Computed values

| Crystal | Symmetry | Case | Functional | Remark | Result |
|---|---|---|---|---|---|
| electron-attachment-induced fragmentation of vapor-phase CHF2CN into CHFCN⁻ and neutral F | - | parent molecule: difluoroacetonitrile | PBE0-D3(BJ)//ωB97X-D3(BJ) | not checked against measurements | thermochemical threshold at 0 K 2.92 eV |
| Mo(Ta) Σ3 (112)/[1-10] symmetric tilt grain boundary, bcc Mo host with Ta at the boundary | - | solute concentration at the boundary of 1 atom/0.73 nm² | PBEsol | only its sign in r2SCAN was checked against measurements | Rice-Wang strengthening energy per solute atom (positive = strengthening, negative = embrittling), solute in its most stable site on either fracture surface -0.03 eV |
| layered hexagonal Ga0.75Sc0.25N doped with 4.17 cat% Y, held flat | - | zero pressure, one Ga34Sc12Y2N48 SQS | HSE06 on r²SCAN+rVV10 geometries | not checked against measurements | ΔE relative to wurtzite 250.9 meV per formula unit |
| β-Si3N4 | P63/m | Mn on Si's site, charge -2, spin 5/2, about Cs symmetry | DD-PBE0 on HSE06 geometries | - | total net spin on manganese atoms 4.47 electrons; total net spin on nitrogen atoms 0.40 electrons; total net spin on silicon atoms 0.14 electrons |
| densified a-SiO2 | - | one Kr atom, static geometry at the minimum-energy site of one simulation cell, centre 2.73 Å from the closest atom of the guest-free glass, closest contact Kr···O = 2.93 Å | r²SCAN+rVV10 | the glass is a bond-switching model | net Bader charge of the krypton atom 0.02 e; largest atomic displacement u_max (glass atoms only) 0.27 Å; strain energy of the glass network 0.16 eV |
| the gas-phase dissociative electron attachment e⁻ + SeH(SiH3) → SeH + SiH3⁻ | - | - | r²SCAN-D4//ωB97X-D3(BJ) | not checked against measurements | thermochemical threshold at 0 K 1.84 eV |
| a-InGaZnO (In:Ga:Zn = 4:1:1) | - | O atom (bonded to 2 In and 1 Ga at 1.89 to 2.12 Å), defect-free, melt-quenched sample 2 | HSE06 on r²SCAN geometries | such values missed their lab check; a learned potential made the glass | ¹⁷O quadrupolar coupling constant C_Q 5.50 MHz |
| bare Cu(111) slab | - | RuO4 adsorbed on a full inhibitor layer of hexafluoroacetylacetone (enol) (bound by Hhfac → C5HO2F6* + ½ H2; 2.7 per nm²), surface cell area 1.48 nm² | r²SCAN+rVV10 | not checked against measurements; the inhibitors move aside, over an unknown barrier | molecular adsorption energy, E(surface + molecule) − E(surface) − E(molecule) -3.74 eV |
| rutile SnO2 | P4_2/mnm, No. 136 | Hg_{Sn}, charge -2, atom: Sn with 6 O at 1.98 to 2.09 Å, 3.2 Å from the defect | r²SCAN | - | Sn Bader charge q (ground state) 2.58 e; change in Sn Bader charge relative to the perfect crystal 0.00 e |
| an O vacancy in amorphous In-Ga-Zn oxide (In:Ga:Zn = 3:2:1) | - | 174-atom sample no. 8, Fermi level at the conduction band minimum, against ½O2 | r²SCAN | a learned potential made the glass; not checked against measurements | combined formation (lowest) and long-range migration energy, E_f + Eb, in the +2 charge state 3.31 eV |
| the reaction AlCpI* → AlI* + (Cp)* on Al-terminated Al3Ta(110) | - | - | harmonic transition-state theory on r²SCAN+rVV10//rev-vdW-DF2 | the same calculation in rev-vdW-DF2 missed its lab check on barriers | log10 of the rate constant of the forward reaction in s⁻¹ at 200 °C 4.9; log10 of the rate constant of the forward reaction in s⁻¹ at 300 °C 6.3; log10 of the rate constant of the forward reaction in s⁻¹ at 400 °C 7.2 |
| the gas-phase reaction MoO2(acac)2 → MoO2(acac) + acac | - | acac: acetylacetonate | a collision-limit estimate on ωB97M(2)//PBE0-D3(BJ) with Lindemann falloff | not checked against measurements | common logarithm of an upper bound to k in s⁻¹ at 300 °C, N2 bath gas at 100 Pa -8.4 |
| inward diffusion of P at the Ir(111) surface | - | 1.7 P atoms/nm², from its most stable site on the surface to that 2.15 to 4.3 Å deep | rev-vdW-DF2 | not checked against measurements; the saddle leads to a state with a displaced host atom | overall ΔE‡ (no ZPE correction) 5.62 eV; zero-point energy correction to the barrier 0 eV; kinetic prefactor (300 °C) 3.8e+12 s⁻¹ |
| the reaction CCHC(O)CHCCHC* → CCHCCHCO* + CHC* on Ru(0001) | - | - | rev-vdW-DF2 | not checked against measurements | reaction energy relative to isolated adsorbed species, without coadsorbate interactions 0.13 eV |
| diamond cubic Si | Fd-3m | C on Si's site next to Ga on Si's site, charge -1, atom: Si with 3 Si at 2.34 to 2.37 Å and 1 Ga at 2.44 Å, 2.4 Å from the defect | PBEsol ΔSCF on r²SCAN geometries | such values missed their lab check; one k-point can split like atoms by about 0.3 eV; the frozen core may make Si's shifts 10 to 20% too large | Si 2p core-electron binding energy shift (ΔCEBE) relative to the pristine lattice -0.62 eV |
| low-density non-crystalline InGaZnO4 (mass density 5.24 g/cm³) | - | In atom (bonded to 5 O at 2.02 to 2.53 Å), defect-free, melt-quenched sample 3 | r²SCAN with semicore states | such values missed their lab check, which had only other elements; a learned potential made the glass | ¹¹⁵In quadrupolar coupling constant C_Q -422 MHz |